Simulation summary

CaScCu2Ge2 (calcium scandium copper germanide) (space group P-3m1, No. 164); PBEsol (remark: without LO-TO splitting); highest zone-center phonon frequency: 251 cm⁻¹